When the product adduct in the gas-phase ligand-exchange reaction of RuOF4 with Al(CH3)2Cl to give RuOClF3 and Al(CH3)2F (singlet) is calculated with ωB97M-V//ωB97X-D3(BJ) (remark: not checked against measurements), the 298 K enthalpy referenced to the isolated reactants is -161.0 kJ/mol.

We ran hybrid DFT (HSE06) on a hafnium atom occupying an indium lattice site neighboring the oxygen self-interstitial in c-indium(III) oxide (charge 0, spin 1/2, on the In site with 6 O at a mean 2.19 Å, about C1 symmetry, nucleus: Hf with 7 O at 2.01 to 2.21 Å, part of the defect, 2.01 Å from the atom with the most spin) (remark: this charge is never the stable one; the isotropic part lacks core polarization) and found that its isotropic hyperfine coupling constant of ¹⁷⁷Hf is -22.9 MHz and its ¹⁷⁷Hf dipolar HFC A_dip (A∥ = A_iso + 2A_dip) is -0.62 MHz.

We ran r²SCAN+rVV10 on r²SCAN geometries on an extra Ge atom in hydrogenated amorphous silicon carbide (SiC:H) with 42% H (charge +2, Fermi level at mid-gap, mean over cells' lowest sites) (remark: not checked against measurements; the glass is a bond-switching model; charge or spin leaves the guest in some cells) and found that its E_sol vs. bulk Ge is 4.08 eV and its incorporation energy relative to an isolated Ge atom is 0.03 eV.

When a titanium atom occupying a hafnium lattice site neighboring the nitrogen interstitial in monoclinic hafnia in P21/c (net spin 0 μB at charge +3 and 1 μB at charge +2, in a metastable form at charge +3) is calculated with hybrid DFT (HSE06) (remark: such barriers missed their lab check, and real ones can be far lower), the Marcus barrier height for electron trapping at the defect with charge +3 is 1.67 eV.